First-principles data

Crystal & Symmetry & System & Functional & Remark & Result \\
\hline
hcp Ru & P63/mmc & (10-10) surface, 11.6 Å film & optB88-vdW & - & density of states within about 0.2 eV of the Fermi energy 1.216 states/eV per atom \\
SnPbSi3CGe4 & Cm & (010) surface, 7.8 Å film & r2SCAN meta-GGA & - & density of states within about 0.2 eV of the Fermi energy 0.254 states/eV per atom \\
Li & - & (110) film, about 11 Å thick, with Cd for the outermost Li & DFT (PBEsol) & - & density of states within about 0.2 eV of the Fermi energy 0.527 states/eV per atom \\
rock-salt zirconium nitride(0 0 1) surface & Fm-3m, cubic & film 9.1 angstroms in thickness & r2SCAN meta-GGA & - & density of states within about 0.2 eV of the Fermi energy 0.470 states/eV per atom \\
PtPdSi2 & Pmc21, orthorhombic & - & revPBE & - & density of states within about 0.2 eV of the Fermi energy 0.247 states/eV per atom \\
PdAu(11-20) surface & R-3m, rhombohedral & film 7.2 angstroms in thickness & DFT (PBE) & - & density of states within about 0.2 eV of the Fermi energy 0.765 states/eV per atom \\
L12 Fe3Ga(1 1 1) surface & - & film 8.3 angstroms in thickness & WC & - & density of states within about 0.2 eV of the Fermi energy 0.995 states/eV per atom; degree of spin polarisation around EF -28.01 %; maximum atom-resolved spin moment 2.426 μB \\
HfTa2O6(11-20) surface & P-3m1, trigonal & film 3.6 angstroms in thickness & DFT (PBEsol) & - & density of states within about 0.2 eV of the Fermi energy 0.186 states/eV per atom \\
α-Sn & Fd-3m & (111) surface, 15.1 Å film, hydrogen-capped & DFT (PBEsol) & - & density of states within about 0.2 eV of the Fermi energy 0.030 states/eV per atom; γ (relative to bulk and molecular H2) 0.399 J m-2 \\
CuAl(11-20) surface & R-3m, rhombohedral & film 8.2 angstroms in thickness & r2SCAN meta-GGA & doubtful & density of states within about 0.2 eV of the Fermi energy 0.459 states/eV per atom \\
HfNbSe4 & P2/m, monoclinic & isolated sheet, 2L & DFT (PBE) & - & density of states within about 0.2 eV of the Fermi energy 0.429 states/eV per atom \\
orthorhombic nickel germanide(1 0 0) surface & Pnma, orthorhombic & film 5.2 angstroms in thickness & DFT-LDA & - & density of states within about 0.2 eV of the Fermi energy 0.521 states/eV per atom \\
B20 MnSi & P213 & (001) surface, 4.5 Å film & DFT-LDA & - & density of states within about 0.2 eV of the Fermi energy 0.686 states/eV per atom; degree of spin polarisation around EF -30.88 %; maximum atom-resolved spin moment 2.795 μB \\
Ga2Cu(1 1 0) surface & Fm-3m, cubic & film 10.2 angstroms in thickness & DFT (PBEsol) & - & density of states within about 0.2 eV of the Fermi energy 0.329 states/eV per atom \\
Ru3Ga & P63/mmc & (0001) surface, 6.5 Å film & optB88-vdW & - & density of states within about 0.2 eV of the Fermi energy 1.264 states/eV per atom \\
Ni3Sn4 & C2/m, monoclinic & - & optB88-vdW & - & density of states within about 0.2 eV of the Fermi energy 0.452 states/eV per atom \\